Computed values

scalar-relativistic Hartree-Fock run on single gas-phase pair of neutral Rb and Ta atoms, lowest electronic state found, head-on collision, vs. center-of-mass energy (remark: not checked against measurements; lacks spin-orbit coupling, which matters here) finished: minimum internuclear distance at a collision energy of 1 eV = 2.709 angstrom, minimum internuclear distance at a collision energy of 3 eV = 2.236 angstrom, minimum internuclear distance at a collision energy of 10 eV = 1.847 angstrom, minimum internuclear distance at a collision energy of 30 eV = 1.529 angstrom, minimum internuclear distance at a collision energy of 100 eV = 1.207 angstrom
scalar-relativistic PBE0 run on an isolated pair of neutral Sc and Tl atoms, lowest electronic state found, head-on collision, by centre-of-mass energy (remark: not checked against measurements) finished: minimum internuclear distance at a collision energy of 300 eV = 0.885 angstrom, minimum internuclear distance at a collision energy of 1000 eV = 0.646 angstrom, minimum internuclear distance at a collision energy of 3000 eV = 0.4568 angstrom
scalar-relativistic PBE0 run on an isolated pair of neutral Mg and Fe atoms, lowest electronic state found, head-on collision, by centre-of-mass energy (remark: not checked against measurements) finished: minimum internuclear distance at a collision energy of 1000 eV = 0.4264 angstrom, minimum internuclear distance at a collision energy of 3000 eV = 0.2807 angstrom
scalar-relativistic LDA run on an isolated pair of neutral Br and Cd atoms, lowest electronic state found, head-on collision, by centre-of-mass energy (remark: not checked against measurements) finished: minimum internuclear distance at a collision energy of 1 eV = 1.913 angstrom, minimum internuclear distance at a collision energy of 3 eV = 1.819 angstrom, minimum internuclear distance at a collision energy of 10 eV = 1.635 angstrom, minimum internuclear distance at a collision energy of 30 eV = 1.408 angstrom, minimum internuclear distance at a collision energy of 100 eV = 1.136 angstrom, minimum internuclear distance at a collision energy of 300 eV = 0.904 angstrom
scalar-relativistic MP2 run on an isolated pair of neutral Mg and Sn atoms, lowest electronic state found, head-on collision, by centre-of-mass energy (remark: not checked against measurements; less sure, as one determinant describes the pair poorly) finished: minimum internuclear distance at a collision energy of 300 eV = 0.771 angstrom
scalar-relativistic ωB97M-V run on single gas-phase pair of neutral B and Hf atoms, lowest electronic state found, head-on collision, vs. center-of-mass energy (remark: not checked against measurements) finished: minimum internuclear distance at a collision energy of 1000 eV = 0.4119 angstrom, minimum internuclear distance at a collision energy of 3000 eV = 0.2686 angstrom
scalar-relativistic PBE0 run on single gas-phase pair of neutral Ca and Te atoms, lowest electronic state found, head-on collision, vs. center-of-mass energy (remark: not checked against measurements) finished: minimum internuclear distance at a collision energy of 1000 eV = 0.606 angstrom, minimum internuclear distance at a collision energy of 3000 eV = 0.4146 angstrom
scalar-relativistic PBE0 run on single gas-phase pair of neutral Cl and Sb atoms, lowest electronic state found, head-on collision, vs. center-of-mass energy (remark: not checked against measurements) finished: minimum internuclear distance at a collision energy of 1000 eV = 0.586 angstrom, minimum internuclear distance at a collision energy of 3000 eV = 0.3946 angstrom
scalar-relativistic r2SCAN run on single gas-phase pair of neutral B and Sc atoms, lowest electronic state found, head-on collision, vs. center-of-mass energy (remark: not checked against measurements) finished: minimum internuclear distance at a collision energy of 1000 eV = 0.3044 angstrom, minimum internuclear distance at a collision energy of 3000 eV = 0.1793 angstrom
scalar-relativistic MP2 run on single gas-phase pair of neutral Se and W atoms, lowest electronic state found, head-on collision, vs. center-of-mass energy (remark: not checked against measurements) finished: minimum internuclear distance at a collision energy of 1000 eV = 0.672 angstrom
scalar-relativistic Hartree-Fock run on single gas-phase pair of neutral Si and Ni atoms, lowest electronic state found, head-on collision, vs. center-of-mass energy (remark: not checked against measurements) finished: minimum internuclear distance at a collision energy of 3000 eV = 0.304 angstrom
scalar-relativistic MP2 run on single gas-phase pair of neutral H and Ru atoms, lowest electronic state found, head-on collision, vs. center-of-mass energy (remark: not checked against measurements) finished: minimum internuclear distance at a collision energy of 1000 eV = 0.1886 angstrom, minimum internuclear distance at a collision energy of 3000 eV = 0.101 angstrom
scalar-relativistic LDA run on an isolated pair of neutral P and S atoms, lowest electronic state found, head-on collision, by centre-of-mass energy (remark: not checked against measurements) finished: minimum internuclear distance at a collision energy of 1000 eV = 0.422 angstrom, minimum internuclear distance at a collision energy of 3000 eV = 0.2568 angstrom
scalar-relativistic Hartree-Fock run on single gas-phase pair of neutral Cl and Ti atoms, lowest electronic state found, head-on collision, vs. center-of-mass energy (remark: not checked against measurements) finished: minimum internuclear distance at a collision energy of 1000 eV = 0.467 angstrom, minimum internuclear distance at a collision energy of 3000 eV = 0.3049 angstrom
scalar-relativistic LDA run on single gas-phase pair of neutral Ca and As atoms, lowest electronic state found, head-on collision, vs. center-of-mass energy (remark: not checked against measurements) finished: minimum internuclear distance at a collision energy of 1000 eV = 0.529 angstrom, minimum internuclear distance at a collision energy of 3000 eV = 0.3614 angstrom
scalar-relativistic PBE0 run on single gas-phase pair of neutral Rb and Pt atoms, lowest electronic state found, head-on collision, vs. center-of-mass energy (remark: not checked against measurements) finished: minimum internuclear distance at a collision energy of 300 eV = 0.949 angstrom, minimum internuclear distance at a collision energy of 1000 eV = 0.707 angstrom, minimum internuclear distance at a collision energy of 3000 eV = 0.518 angstrom